DD-r²SCANH with spin-orbit coupling gives cadmium indium telluride (Cd2In2Te5) (C2) a calculated bandgap of 1.40 eV.
r²SCAN gives HgLi2O4Si (Pc) a calculated bandgap of 2.12 eV.